DFT results

LaScTa2O8 in C2; HSE06; mean distance between the scandium site and the 8 closest atoms: 2.332 Å
Sc2TlO4F in C2/m; PBEsol; mean distance between the scandium site and the 8 closest atoms: 2.259 Å